## (Al,Sc):HfO2, tetragonal P42/nmc, 6.25% Al plus 6.25% Sc cation-site substitution with compensating vacancies on 3.12% of O sites, zero stress, one Hf28Al2Sc2O62 special quasirandom structure (SQS)
HSE06 on r²SCAN+rVV10 geometries results
remark: not checked against measurements; the tetragonal cell is distorted, and is tetragonal only on average
shift of the highest occupied level from its position in the polar Pca2_1 phase, using anion alignment: -0.13 eV
conduction band edge relative to that of the polar Pca21 phase, with levels aligned at the anions: 0.12 eV